| Formula | Space group | Case | Method | Remark | A_iso(²⁵Mg) [MHz] | ²⁵Mg axial hyperfine parameter b (A∥ = a + 2b) [MHz] |
|---|---|---|---|---|---|---|
| MgO | Fm-3m | Ti on Mg's site next to interstitial H, charge -1, spin 1, about C3v symmetry, nucleus: Mg with 1 H at 1.79 Å and 6 O at 2.12 to 2.24 Å, 2.84 Å from the atom with the most spin, mean of 3 alike | hybrid DFT (HSE06) | the isotropic part lacks core polarization | -0.28 | -0.30 |